Computed values

We ran r²SCAN on r²SCAN+rVV10 geometries on an S atom (bonded to H and C, and to Si of the surface) of intact adsorbed PhSH on dried amorphous SiO2, with strained, exposed Si and 1.4 free OH per nm² (coverage 0.69 per nm²) (remark: one small patch, and a learned potential made the glass; the surface is metastable, as it has a lower form) and found that its ground-state Bader charge of S is -0.06 e, its q$_{Bader}$(S) with the core hole (hole charge included) is -0.12 e and its ΔN$_{Bader}$ of the adsorbate (core-hole state minus ground state, overestimates charge transfer) is 0.18.
We ran r²SCAN on r²SCAN+rVV10 geometries on an S atom (bonded to H and C, and to Ti of the surface) of intact adsorbed MeSH on bare (100) face of TiN (coverage 0.86 per nm²) and found that its ground-state Bader charge of S is -0.01 e, its q$_{Bader}$(S) with the core hole (hole charge included) is -0.18 e and its ΔN$_{Bader}$ of the adsorbate (core-hole state minus ground state, overestimates charge transfer) is 0.89.
We ran r²SCAN on sulfur in an interstitial position in cubic Rh (space group Fm$\bar{3}$m) (most stable site, S next to 6 Rh) and found that its QTAIM atomic charge q(S) is -0.21 e and its volume of the S atom's Bader basin is 10.0 Å3.
When carbon at the sulfur position in molybdenite (MoS$_2$) (space group P6$_3$/mmc) (2H polytype, at the measured lattice, charge -2, atom: S with 3 Mo at 2.42 Å and 1 C at 2.76 Å, 2.8 Å from the defect) is calculated with r²SCAN, the ground-state Bader charge of S is -0.65 e and the change in S Bader charge relative to the perfect crystal is -0.02 e.
We ran r²SCAN on r²SCAN+rVV10 geometries on an S atom (bonded to 2 H, and to Ni of the surface) of intact adsorbed H2S on bare (110) face of NiAl (coverage 1.08 per nm²) and found that its ground-state Bader charge of S is 0.04 e, its q$_{Bader}$(S) with the core hole (hole charge included) is -0.16 e and its ΔN$_{Bader}$ of the adsorbate (core-hole state minus ground state, overestimates charge transfer) is 0.67.
We ran r²SCAN on tantalum at the tungsten position in tungstenite (WS$_2$) (space group P6$_3$/mmc) (2H polytype, at the measured lattice, charge -1) and found that its average Bader charge of 6 S atoms 2.4 Å from the defect center is -0.75 e, its average Bader charge of 6 W atoms 3.2 Å from the defect center is 1.32 e and its average Bader charge of 3 S atoms 4.0 Å from the defect center is -0.69 e.
When an S atom (bonded to 2 O, and to Ru of the surface) of intact adsorbed SO2 on clean Ru(0001) surface (coverage 0.99 per nm²) is calculated with r²SCAN on r²SCAN+rVV10 geometries, the ground-state Bader charge of S is 1.52 e, the q$_{Bader}$(S) with the core hole (hole charge included) is 1.04 e and the ΔN$_{Bader}$ of the adsorbate (core-hole state minus ground state, overestimates charge transfer) is 0.83.
When S substituting for C at the (0001) single Shockley-type stacking fault, (3,1) in Zhdanov notation, in hexagonal SiC (space group P6$_3$mc) (4H polytype, Zhdanov numbers counted towards the Si face, charge 0) is calculated with r²SCAN (VASP), the QTAIM charge of S in the site adjacent to the fault plane is -1.6 e, the minimum S–Si separation for the site nearest the fault plane is 2.203 Å, the off-center displacement of S at the site closest to the fault plane is 0.02 Å, the net atomic charge of S from Bader analysis, far from the fault is -1.6 e, the minimum S–Si distance far from the fault plane is 2.162 Å and the S off-site displacement (far from the fault plane) is 0.07 Å.
We ran r²SCAN on a substitutional sulfur dopant adjacent to oxygen in an interstitial position in diamond-cubic Ge (space group Fd$\bar{3}$m) (at the measured lattice, charge 0, atom: S with 3 Ge at 2.32 to 2.41 Å and 1 O at 2.91 Å, part of the defect) and found that its ground-state Bader charge of S is -0.81 e.
We ran r²SCAN on S trapped at a vacancy of Ti in TiAl (space group P4/mmm) (S next to 4 Ti and 8 Al) (remark: run without spin, though r2SCAN would give the crystal moments) and found that its QTAIM atomic charge q(S) is -1.46 e and its volume of the S atom's Bader basin is 19.9 Å3.